Simulation summary

Hf₀.₅Zr₀.₅O₂ in the polar orthorhombic (Pca2₁) phase with anion-site C (3.12%) and compensating vacancies on 3.12% of the O sites, stress-free boundary conditions, one quasirandom Hf₁₆Zr₁₆C₂O₆₀ simulation cell, whole-cell polarization switching that swaps polar and spacer layers; r2SCAN meta-GGA (remark: not checked against measurements); switching barrier Eb 48.0 meV per formula unit; energy of the polarization-reversed state with respect to the starting state, for a fixed dopant arrangement 40.0 meV per formula unit; Ps along c (ΔP/2) 44.5 μC/cm²
reaction Ir(C2H4)2(Cp)* → Ir(C2H4)(Cp)* + C2H4* on Ir(111) precovered with 3.7 NH per nm², supercell area of 1.61 nm²; RPBE//rev-vdW-DF2 (remark: the layer has a lower arrangement that the search missed; the search may have missed a lower arrangement of the layer; a lower path, on which other bonds change too, may exist; DFT didn't follow the whole path; it binds differently on the clean surface; the clean surface's value is doubtful); change in transition-state energy from the clean surface, with both energies relative to the gas 0.75 eV
an extra Ni atom in amorphous ZrO2, Fermi level at mid-gap; PBEsol on r2SCAN geometries (remark: not checked against measurements; a learned potential made the glass); preferred charge state 2 e
cation–anion codoped Pca2₁ HfO₂ (La on 3.12% of cation sites, H on 1.56% of anion sites), stress-free boundary conditions, one quasirandom Hf₃₁LaO₆₃H simulation cell, whole-cell polarization switching that swaps polar and spacer layers; r2SCAN+rVV10; anion switching displacement relative to the cations (mean) 0.564 Å; average dynamical charge per anion along the switching path -1.93 e
amorphous In-Ga-Zn oxide (In:Ga:Zn = 2:3:1), O atom (bonded to 2 Ga and 1 Zn; to 2 Ga without the defect; 3.92 Å from the defect) at an O vacancy (charge +2; the missing O was bonded to 2 In, 1 Ga and 1 Zn; nearest metals In at 2.0 Å, Zn at 2.0 Å, In at 2.4 Å, Ga at 2.6 Å and Ga at 3.6 Å); r2SCAN meta-GGA (remark: not checked against measurements; a learned potential made the glass; without the cell's charged background, about 0.2 eV higher per unit of positive charge; with the core hole its sign may differ); ΔEB(O 1s, initial state) with respect to the pristine-film O average -0.23 eV; initial-state ΔBE(O 1s) vs. the same atom without the defect 0.13 eV
Cl₂ on clean Pt(111), coverage 0.94 per nm², reacted: split into 2 × Cl (on Pt), 1 Cl-Cl bond opened; r2SCAN+rVV10; nonlocal correlation contribution to the adsorption energy (dispersion) -0.41 eV
θ-Al₂O₃, pair made of a H interstitial and N substituting for O, charge +1, spin 1/2, on the O site with 3 Al at a mean 1.79 Å, about C1 symmetry, nucleus: Al with 3 O at 1.72 to 1.85 Å and 1 N at 1.82 Å, 1.82 Å from the atom with the most spin; HSE06 hybrid DFT (remark: this charge is never the stable one; the isotropic part lacks core polarization); ²⁷Al isotropic hyperfine coupling constant -37.8 MHz; ²⁷Al anisotropic hyperfine constant b (A∥ = a + 2b) -0.95 MHz
NH₂⁺ + WCl₄ + 2e⁻ fragmentation channel of gas-phase WCl₄(NH₂) under electron impact; CCSD(T)//ωB97X-D3(BJ) (remark: not checked against measurements); minimum energy thermochemically required for the reaction at 0 K 14.28 eV
InGaZnO4, recoiling O atom, layered, Ga/Zn-ordered structure, axes b < a < c, bonded to 3 In and 1 Zn, 182-atom cell at 0 K, kicked about 3° off [001], 60° from pointing at a bonded neighbour, on a line that passes 1.7 Å from the Zn atom 4.1 Å ahead; r2SCAN molecular dynamics (remark: may be off, as a trajectory didn't conserve energy well); maximum PKA displacement at a recoil energy of 14.3 eV 3.96 Å
the gas-phase protolysis TiHI3 + H2 → TiH2I2 + HI; r2SCAN-D4//ωB97X-D3(BJ) (remark: the same calculation in ωB97M-V missed its lab check on transition metals' reaction enthalpies); 298 K reaction enthalpy 192.1 kJ mol⁻¹
Ru (space group P6₃/mmc, hexagonal), pair of substitutional Al and Ti atoms on the Ru sublattice, supercell of 96 sites, pair distance 2.79 Å, ideal sites 2.71 Å apart, 4 shared host neighbours; PBEsol on rescaled r2SCAN geometries (remark: the same calculation in r2SCAN missed its lab check on indium's pairs in Cu and Ag); pair binding energy (positive when binding is favorable) -0.126 eV
2H-MoS₂ (space group P6₃/mmc, hexagonal), N substituting for S, 2H polytype, at the measured lattice, charge -1, C3v symmetry, local vibrational mode: the highest of 3; r2SCAN meta-GGA; mode kinetic energy fraction on the defect N 0.87; largest single-atom fractional contribution to the mode kinetic energy among the 3 Mo neighbors 2.02 Å away from the N of the defect 0.02; 2nd largest fractional contribution to the mode kinetic energy among the 3 Mo neighbours 2.02 Å away from the N of the defect 0.02; kinetic energy fraction of the mode localised on the 3rd largest contributor of the 3 Mo neighbours at 2.02 Å from the defect N 0.02; angle of the mode eigenvector to the crystallographic c axis at the defect's nitrogen atom 1 degrees
hafnon (HfSiO₄), pair made of Y substituting for Hf and La substituting for Hf, energetically preferred configuration in each charge state; DD-r2SCAN (remark: the supercell may bias an open shell's anisotropy; not checked against measurements); lowest principal value of the elastic dipole tensor for q = +1, EF = E_VBM (positive = expansive) 40.3 eV; intermediate principal value of the elastic dipole tensor (positive = expansive) for charge state +1, Fermi level at the VBM 42.6 eV; maximum eigenvalue of the elastic dipole tensor Pij for q = +1 and EF = E_VBM (positive = expansive) 50.5 eV
GaAs, pair made of an As-site vacancy and C substituting for As, charge -1, spin 1/2, about C1 symmetry, nucleus: As with 4 Ga at 2.44 to 2.51 Å, 2.48 Å from the atom with the most spin; r2SCAN on HSE06 geometries (remark: this charge is never the stable one); CQ(⁷⁵As) 38.5 MHz; Voronoi spin population of the atom 0.061 electrons
reactant complex of the gas-phase abstraction Rh(EtCp)(cod) + H → Rh(cyclo[C(CHCH3)CHCHCHCH])(cod) + H2, doublet; cod: 1,5-cyclooctadiene; PW6B95-D3(BJ)//ωB97X-D3(BJ) (remark: not checked against measurements); enthalpy change from the free reactants at 298 K -83.0 kJ mol⁻¹
bare TiN film surface, (100) orientation, reaction SiH3(NiPr2) → SiH3* + NiPr2* (dissociative adsorption), 1.16 nm² supercell; rev-vdW-DF2//r2SCAN+rVV10 (remark: r2SCAN+rVV10 missed its lab check on barriers; its electronic state is in doubt); Ea from the adsorbed state 1.27 eV; relative energy of the transition state (zero = separated reactants) -0.07 eV; reverse activation barrier Ea(rev) 0.01 eV; overall energy barrier (largest rise from any state to a later one) 1.27 eV
Ir_Si in WSi₂(112) (tetragonal phase, Si termination, depth 4.4 Å); BEEF-vdW on rescaled rev-vdW-DF2 geometries (remark: the same calculation in rev-vdW-DF2 missed its lab check on pure metals); formation energy of substitutional Ir on the Si site (referenced to the elemental solids) 2.30 eV
amorphous gallium-zinc oxide (5:1 Ga:Zn), Ga atom (bonded to 4 O and 1 H; to 4 O without the defect; 1.82 Å from the defect) at an O vacancy holding two H (charge 0; as two H on metals; the missing O was bonded to 3 Ga; nearest metals Ga at 1.7 Å, Ga at 1.9 Å, Ga at 2.1 Å, Zn at 2.9 Å and Ga at 3.0 Å); HSE06 on r2SCAN geometries (remark: such values missed their lab check; a learned potential made the glass); NQCC C_Q for Ga-71 15.3 MHz
alpha-quartz SiO₂ (space group P3₂21, trigonal), pair made of B substituting for Si and Al substituting for Si, energetically preferred configuration in each charge state; HSE06 hybrid DFT (remark: the pair may not be bound; not checked against measurements); change in formation energy per unit tensile biaxial strain in the (001) plane for charge state -2 with the Fermi level at the valence band maximum 5 meV/%; strain derivative of the defect formation energy for uniaxial stress along [100] (tensile strain positive), charge state -2, EF at the VBM, minimum over defect orientations -20 meV/%; upper limit over orientations of the formation energy vs. tensile strain slope, uniaxial stress along [100], charge -2, Fermi energy at the valence band edge 26 meV/%
bare Ni(111) substrate, ordered monolayer of the thiol C11H24S (R-SH → RS* + ½ H2, R = undecyl), 1-molecule cell, 3.85 molecules/nm²; optB88-vdW on rev-vdW-DF2 geometries (remark: this kind of calculation missed its lab check; such changes were mostly too negative; noisy by about 0.05 eV); work function shift relative to the uncoated surface -1.83 eV
wurtzite AlN (space group P63mc), Ti on Al's site, charge -1, 2 unpaired electrons, no free-carrier scattering, 1e20 defects/cm³; PBEsol (partly with r2SCAN force constants) + T-matrix and Boltzmann transport (remark: the same calculation in r2SCAN missed its lab check on dopants that give free carriers; leaves out scattering by the defect's spin or reorientation); average phonon-defect scattering rate at 2 THz due to the mass difference only 0.087 ns⁻¹; average phonon-defect scattering rate at 3 THz due to the mass difference only 0.52 ns⁻¹; average phonon-defect scattering rate at 4 THz due to the mass difference only 2.1 ns⁻¹; average phonon-defect scattering rate at 6 THz due to the mass difference only 30 ns⁻¹; average phonon-defect scattering rate at 8 THz due to the mass difference only 35 ns⁻¹; average phonon-defect scattering rate at 12 THz due to the mass difference only 28 ns⁻¹
cleavage of Si₃H₈* into SiH₃SiH₂SiH₂* + H* on a CoSi₂(111) slab terminated by Si and pre-covered by 1.8 PF₃ per nm², supercell area of 1.12 nm²; harmonic transition-state theory on r2SCAN+rVV10//rev-vdW-DF2 (remark: the same calculation in rev-vdW-DF2 missed its lab check on clean surfaces' barriers); log10 k_fwd (s⁻¹) at 200 °C 8.3; log10 k_fwd (s⁻¹) at 300 °C 8.9; log10 k_fwd (s⁻¹) at 400 °C 9.4; log10 of the reverse rate constant in s⁻¹ at 300 °C, per site at unit coverages -1.0; log10 of the reactive sticking coefficient at 300 °C, neglecting site blocking by the layer -2.8
Si dangling bond with three Si back-bonds in the near-interface region of Si(001) covered by HfO₂, 0.6 Å into the Si from interface 1, the upper (001) face of Si against HfO2, total charge 0, reaction: Si-H + HF → Si-F + H2; HISS (remark: one path at one site in one model; an end point may not be fully relaxed; the path dips below its end; not checked against measurements); final-state energy relative to the isolated neutral passivated site and gas-phase HF -0.21 eV
hydroxylated (010) face of beta-Ga₂O₃ bearing 5.8 terminal and 5.8 bridging OH groups per square nanometer, Cl atom (bonded to Ga of the surface; accepting 3 H bonds from O) of reacted SiMe3Cl (split into C3H9Si (on O) and Cl (on Ga)), adsorption density 0.73 nm⁻²; HSE06 ΔSCF on r2SCAN+rVV10 geometries (remark: its lab check passed, but had no case like this; other products may be lower); binding energy Eb of the chlorine 2p3/2 level with respect to the vacuum level of the surface without adsorbates (calibrated to one measured line) 203.40 eV
4H-SiC (space group P6₃mc, hexagonal), pair made of a F interstitial and vanadium substituting for Si, energetically preferred configuration in each charge state; HSE06 hybrid DFT (remark: not checked against measurements); lowest principal value of the elastic dipole tensor for q = -1, EF = E_VBM (positive = expansive) 15.0 eV; intermediate principal value of the elastic dipole tensor (positive = expansive) for charge state -1, Fermi level at the VBM 18.2 eV; maximum eigenvalue of the elastic dipole tensor Pij for q = -1 and EF = E_VBM (positive = expansive) 20.0 eV
monoclinic ZrO2 (space group P21/c), Sc on Zr's site next to a vacancy of O, charge +2, spin 1/2, on the O site with 3 Zr at a mean 2.09 Å, about C1 symmetry, nucleus: O with 1 Sc at 2.17 Å and 2 Zr at 2.22 to 2.36 Å, with the most spin; HSE06 hybrid DFT; p-orbital spin population in the atom's PAW sphere 0.641 electrons
Si-Si bond-breaking attack of OH⁻(aq) on the SiH(SiH₃)₂-SiH₃ cluster model of silicon, cluster-continuum, 1 added explicit waters, etchant at 1 M, addition–elimination via an adduct; LC-ωPBE-D3(BJ)/SMD//B3LYP-D4 (remark: this method missed its lab check; the change with temperature is unreliable; with so few waters the barrier may be far off); log₁₀(k_TST/s⁻¹) per bond (80 °C, [etchant] = 1 M) 5.6
gaseous Ni(OH)(iPr-amd), name: (N,N'-diisopropylacetamidinato)(hydroxo)nickel; G0W0@ωB97X-D3(BJ)//ωB97X-D3(BJ) (remark: not checked against measurements); binding energy of occupied level 31 counted down from the HOMO, degenerate levels counted once 14.7 eV; binding energy of occupied level 32 counted down from the HOMO, degenerate levels counted once 14.8 eV; binding energy of occupied level 33 counted down from the HOMO, degenerate levels counted once 15.2 eV; binding energy of occupied level 34 counted down from the HOMO, degenerate levels counted once 15.3 eV; binding energy of occupied level 35 counted down from the HOMO, degenerate levels counted once 15.4 eV; binding energy of occupied level 36 counted down from the HOMO, degenerate levels counted once 15.5 eV
the reaction N2H4* → NH2NH* + H* on Rh(111) precovered with 1.9 (Cp) per nm², 1.57 nm² cell; r2SCAN+rVV10//rev-vdW-DF2 (remark: not checked against measurements; the slab's lower magnetic state isn't used); surface reaction energy ΔE, each adsorbate in its own cell -0.53 eV
a-Nb₂O₅, reaction Nb-O + CH3OH → Nb-OCH3 + H-O of one molecule with one Nb-O bond, scission of a representative 2.05 Å bond, with 7 O around the attacked niobium and 2 Nb subtending 110° at the leaving oxygen; PBE0-D3(BJ) on r2SCAN+rVV10 geometries (remark: a learned potential made the glass); calculated zone-center band gap of the bare supercell before adding the molecule 4.86 eV; calculated supercell band gap at Γ with the unreacted molecule nearby 4.87 eV
gaseous Y(hmds)(C5Me5)2, from the crystal with space group P3̄, 6 formula units per primitive cell, hypothetical packing copied from the La analogue; rev-vdW-DF2; dipole moment μ 2.15 D; average length of the Y–N bonds 2.267 Å; average length of the Y–C bonds 2.687 Å
hydroxylated wz-ZnO(0001) with 5.6 bridging OH per nm², etch step *Zn + *OH + HF(g) + H2O(g) → *Zn-F + H2O(g) + H2O(g) (HF turning OH into H2O, with H2O as the proton's relay), cell area 1.08 nm²; RPBE//r2SCAN+rVV10 (remark: not checked against measurements; other bonds change too; the polar slab has an unscreened field); ΔE_rxn with reactants and products at infinite separation -0.41 eV; ΔE_rxn from isolated reactants to adsorbed products (before desorption) -1.91 eV